{"formula": "CdAl2GeAs4", "sg": "P-42m", "xc": "r²SCAN", "K0 [GPa]": 68}
{"formula": "Hf4Mn7Bi4", "sg": "P-3m1", "xc": "r²SCAN", "highest magnetic moment on any atom [μB]": 3.58, "saturation magnetic polarisation Js [T]": 0.00, "absolute spin polarisation at the Fermi level [%]": 0.00}